Within DFT-LDA, SnO2 (tin dioxide) (space group No. 152) is found to have an energy difference ΔE with respect to the P6222 phase of -194.4 meV atom⁻¹.
Within GFN1-xTB (tight binding), TiO2 (titanium dioxide) (space group No. 154) is found to have an energy difference ΔE with respect to the P6222 phase of 0.00 meV atom⁻¹.
Within GGA-PBE, argutite (germanium dioxide) is found to have an energy difference ΔE with respect to the P6222 phase of -57.34 meV atom⁻¹.
Mg2Ni (space group No. 140) was studied in vdW-DF-C09 (remark: doubtful: it includes the strain energy of another functional's geometry), where its energy difference ΔE with respect to the P6222 phase equals 6.07 meV atom⁻¹.